DFT results

We ran r²SCAN+U on the yttrium nickel iron oxide Y4Ni3FeO12 (P-1) and found that its magnetic moment on the iron atom is 3.64 Bohr magnetons.
We ran r²SCAN on LiNiUSe3 (P21/m) and found that its magnetic moment on the nickel atom is -0.79 Bohr magnetons and its magnetic moment on the uranium atom is 2.03 Bohr magnetons.
When C10H12Br4Cl2CuN2O (P-1) is calculated with r²SCAN+rVV10, the magnetic moment on the copper atom is 0.51 Bohr magnetons.
When the Ni-Pt-Al compound NiPt8Al2 (C2/m) is calculated with r²SCAN, the magnetic moment on the nickel atom is 0.88 Bohr magnetons.
We ran r²SCAN+rVV10 on C6H10Br2Cl2CuN8 (P21/c) and found that its magnetic moment on the copper atom is 0.57 Bohr magnetons and its magnetic moment on the bromine atom is 0.11 Bohr magnetons.
When the barium strontium aluminum silicide Ba2SrAlSi2 (Ibam) is calculated with r²SCAN, the magnetic moment on the barium atom is 0.08 Bohr magnetons and the magnetic moment on the strontium atom is 0.06 Bohr magnetons.
We ran r²SCAN+U on the yttrium vanadium fluoride YVF6 (Fm-3m) and found that its magnetic moment on the vanadium atom is 1.55 Bohr magnetons.
When the titanium gold oxide Ti3AuO (Pm-3m) is calculated with r²SCAN, the magnetic moment on the titanium atom is 0.40 Bohr magnetons and the magnetic moment on the gold atom is 0.04 Bohr magnetons.